Calculated properties

Task: estimate the r2SCAN+rVV10 result for NbSb$_2$(001) (C2/m) on top of Mo(110) (Im-3m).
Answer: work of separation (WoS) 4.12 J m⁻², closest atomic contact across the interface 2.59 angstrom and ΔΦ (NbSb$_2$ relative to Mo) -0.96 eV